First-principles data

According to HSE06, Cs3HgKSe3 [P31c] has a calculated least direct gap of 2.57 eV.

At the HSE06 level, YAlSiSe [P3m1] shows a calculated least direct gap of 1.42 eV and a density of 3.88 g/cm³.